First-principles data

r2SCAN + Landauer transport predicts that P at the (11-24)[1-100] symmetric tilt grain boundary in hcp Ru (interstitial, 3.1 solute atoms per nm²) (remark: this method missed its lab check on pure metals' clean boundaries; may not be converged) has a specific resistance added to the clean boundary's of -0.102 fΩ m², a specific resistance of 0.641 fΩ m², a mean electron reflection probability of 53.0 % and a Landauer conductance per area of 0.8274 ×10¹⁵ S/m².

PBEsol + Landauer transport predicts that the Cu dopant at a symmetric tilt grain boundary in bcc Mo (Σ17, boundary plane (530), rotation axis [001]) (sitting substitutionally on Mo positions, solute excess counted as 3.46 solute atoms per nm²) (remark: the same calculation in r2SCAN missed its lab check on pure metals' clean boundaries; may not be converged) has a specific resistance added to the clean boundary's of -0.044 fΩ m², a specific resistance of 0.767 fΩ m², a mean electron reflection probability of 48.7 % and a Landauer conductance per area of 0.6345 ×10¹⁵ S/m².

PBEsol + Landauer transport gives Al substituting for Ru at the Σ7 (321)[-111] symmetric tilt grain boundary in CsCl-type RuAl (1.0 solute atoms per nm²) (remark: the same calculation in r2SCAN missed its lab check on pure metals' clean boundaries; may not be converged) a specific resistance added to the clean boundary's of 0.010 fΩ m², a specific resistance of 1.07 fΩ m², a mean electron reflection probability of 59.5 % and a Landauer conductance per area of 0.5539 ×10¹⁵ S/m².

LAK + Landauer transport predicts that O at the Σ5 (210)[001] symmetric tilt grain boundary of Rh (fcc) (interstitial site, solute coverage 6.19 atoms/nm²) (remark: the same calculation in r2SCAN missed its lab check on pure metals' clean boundaries; may not be converged) has a specific resistance added to the clean boundary's of 0.22 fΩ m², a specific resistance of 0.522 fΩ m², a mean electron reflection probability of 55.4 % and a Landauer conductance per area of 1.061 ×10¹⁵ S/m².

LAK + Landauer transport predicts that interstitial C at the Σ7 (321)[-111] symmetric tilt grain boundary in CsCl-type NiAl (1.09 solute atoms per nm²) (remark: the same calculation in r2SCAN missed its lab check on pure metals' clean boundaries; may not be converged) has a specific resistance added to the clean boundary's of 0.151 fΩ m², a specific resistance of 0.942 fΩ m², a mean electron reflection probability of 49.5 % and a Landauer conductance per area of 0.5262 ×10¹⁵ S/m².

PBEsol + Landauer transport gives C at the symmetric Σ11 (113)[1-10] tilt GB in face-centered cubic Cu (interstitial site, solute coverage 3.14 atoms/nm²) (remark: the same calculation in r2SCAN missed its lab check on pure metals' clean boundaries) a specific resistance added to the clean boundary's of 0.373 fΩ m², a specific resistance of 0.438 fΩ m², a mean electron reflection probability of 33.2 % and a Landauer conductance per area of 0.7580 ×10¹⁵ S/m².